First-principles data

At the PBEsol ΔSCF on r2SCAN+rVV10 geometries level, a surface O atom (bonded to 2 Al, and to Zr of the adsorbate; level with the adsorbate-free surface's top heavy atom; one of 2 alike) beside the adsorbed product of the step O-H* + O-ZrCl3* → (O)2ZrCl2* + HCl (earlier: ZrCl4 binds at O-H and loses Cl as HCl) on surface-hydroxylated (0001) α-Al2O3 (areal density of bridging OH = 15.3 nm⁻²) (surface coverage 0.73 nm⁻²) (remark: its lab check passed, but had no case like this; the product may have lower forms) shows an O 1s core-electron binding energy (CEBE) from the adsorbate-free substrate's vacuum level on a scale anchored to one measured line of 534.28 eV and a binding energy offset of the oxygen 1s photoemission peak from the substrate's own peak of -0.06 eV.
According to PBEsol ΔSCF on r2SCAN+rVV10 geometries, a surface O atom (bonded to H and 3 Mg, and to Al of the adsorbate; 0.2 Å above the adsorbate-free surface's top heavy atom; one of 3 alike) beside intact adsorbed AlCl3 on OH-terminated MgO(111) with a bridging OH density of 13.1 nm⁻² (surface coverage 1.09 nm⁻²) (remark: its lab check passed, but had no case like this) has an O 1s core-electron binding energy (CEBE) from the adsorbate-free substrate's vacuum level on a scale anchored to one measured line of 534.61 eV and a binding energy offset of the oxygen 1s photoemission peak from the substrate's own peak of 2.25 eV.
At the PBEsol ΔSCF on r2SCAN+rVV10 geometries level, an O atom (in OH; bonded to H, and to Si of the surface; donating an H bond to O) of reacted H2O2 (split into 2 × OH (on Si)) on F/Si(100)-(2×1) (1 ML, one F per dimer atom) (surface coverage 0.85 nm⁻²) (remark: other products may be lower) shows an O 1s core-electron binding energy (CEBE) from the adsorbate-free substrate's vacuum level on a scale anchored to one measured line of 537.77 eV.
According to HSE06 ΔSCF on r2SCAN+rVV10 geometries, an O atom (in Cl3H2HfO3Si; bonded to Si and Hf) of the adsorbed product of the step Si-O-H* + HfCl4 → Si-O-HfCl3* + HCl (earlier: SiCl4 binds at O-H and loses Cl as HCl, then H2O replaces the grafted group's Cl with OH, releasing HCl (three times)) on α-cristobalite SiO2(101) with 4.9 single silanols per nm² (coverage 0.61 per nm²) (remark: its lab check passed, but had no case like this; the product may have lower forms) has an O 1s core-electron binding energy (CEBE) from the adsorbate-free substrate's vacuum level on a scale anchored to one measured line of 537.24 eV and a binding energy offset of the oxygen 1s photoemission peak from the substrate's own peak of -0.71 eV.
According to HSE06 ΔSCF on r2SCAN+rVV10 geometries, a surface O atom (bonded to 3 Zr, and to Si of the adsorbate; 0.7 Å below the adsorbate-free surface's top heavy atom) beside reacted SiH2Cl2 (split into SiH2 (on O) and 2 × Cl (on Zr)) on hydroxylated m-ZrO2(-111) at a bridging OH coverage of 4.5 nm⁻² (surface coverage 0.75 nm⁻²) (remark: its lab check passed, but had no case like this; other products may be lower) has an O 1s core-electron binding energy (CEBE) from the adsorbate-free substrate's vacuum level on a scale anchored to one measured line of 535.69 eV and a binding energy offset of the oxygen 1s photoemission peak from the substrate's own peak of 1.05 eV.
At the HSE06 ΔSCF on r2SCAN+rVV10 geometries level, an O atom (bonded to B and C; one of 3 alike) of gaseous trimethoxyborane (B(OMe)3) (gas phase, single molecule) shows an E_B(O 1s) (E_vac = 0, calibrated to one experimental line) of 538.33 eV and a XPS chemical shift of O 1s vs. O bonded to 2 H in H2O(g) of -1.57 eV.
At the r2SCAN ΔSCF on r2SCAN+rVV10 geometries level, a surface O atom (bonded to 4 Zn; 1.7 Å below the surface's top heavy atom; one of 6 alike) of fluorinated wurtzite ZnO(0001), with 5.6 bridging F per nm² (remark: its lab check passed, but had no case like this; the slab has an unscreened polarization field) shows an E_B(O 1s) (E_vac = 0, calibrated to one experimental line) of 535.98 eV and a final-state relaxation term in BE(O 1s) − BE(substrate O 1s) of -0.01 eV.
According to r2SCAN ΔSCF on r2SCAN+rVV10 geometries, a surface O atom (bonded to 3 Hf, and to Hf of the adsorbate; 1.1 Å below the adsorbate-free surface's top heavy atom) beside the adsorbed product of the step O-Hf(C5H5)(NMe2)2* + O3 → O-Hf(C5H5)(NMe2)(NMeCH2-OOOH)* (earlier: HfCp(NMe2)3 binds at O-H and loses NMe2 as HNMe2) on hydroxylated monoclinic HfO2(-111), with 2.3 terminal OH and 2.3 bridging OH per nm² (coverage 0.76 per nm²) (remark: its lab check passed, but had no case like this; the product may have lower forms) has an O 1s core-electron binding energy (CEBE) from the adsorbate-free substrate's vacuum level on a scale anchored to one measured line of 535.15 eV, a binding energy offset of the oxygen 1s photoemission peak from the substrate's own peak of -0.05 eV, an initial-state component of the O 1s binding energy shift with respect to the substrate line of -0.02 eV and a final-state relaxation term in BE(O 1s) − BE(substrate O 1s) of -0.03 eV.
At the PBEsol ΔSCF on r2SCAN+rVV10 geometries level, a surface O atom (bonded to H and 2 Ga; donating an H bond to O; 0.3 Å below the adsorbate-free surface's top heavy atom) beside reacted H2O2 (split into HO2 (on Zn) and H (on O)) on bare a-InGaZnO4 surface (surface coverage 0.86 nm⁻²) (remark: its lab check passed, but had no case like this; one small patch, and a learned potential made the glass; other products may be lower) shows an O 1s core-electron binding energy (CEBE) from the adsorbate-free substrate's vacuum level on a scale anchored to one measured line of 538.37 eV and a binding energy offset of the oxygen 1s photoemission peak from the substrate's own peak of 2.28 eV.
According to PBEsol ΔSCF on r2SCAN+rVV10 geometries, an O atom (bonded to 3 Cu of the surface) of the adsorbed product of the step RuO4 → RuO3* + O* on uncovered (111) face of copper (surface coverage 1.14 nm⁻²) (remark: its lab check passed, but had no case like this; the product may have lower forms) has an O 1s binding energy (referenced to the Fermi level, calibrated to one measured line) of 529.06 eV.
At the r2SCAN ΔSCF on r2SCAN+rVV10 geometries level, an O atom (in C5CrO5; bonded to C, and to Si of the surface) of reacted Cr(CO)6 (split into C5CrO5 (on Ni and Si) and CO (on Ni)) on bare (010) surface of NiSi (space group Pnma, b < a and b < c) (surface coverage 0.89 nm⁻²) (remark: its lab check passed, but had no case like this; the thin slab distorts; the surface is metastable, as it has a lower form; other products may be lower) shows an O 1s binding energy (referenced to the Fermi level, calibrated to one measured line) of 533.27 eV.
At the RPBE ΔSCF on r2SCAN+rVV10 geometries level, a surface O atom (bonded to 3 Ti; level with the adsorbate-free surface's top heavy atom) beside reacted O2 (turned into HO2 (with H from the slab, on Ti)) on TiN(111), with a full layer of O in the places of the next N, and H on one O in three (coverage 1.08 per nm²) (remark: its lab check passed, but had no case like this; an idealized termination; other products may be lower) shows an O 1s binding energy (referenced to the Fermi level, calibrated to one measured line) of 530.48 eV.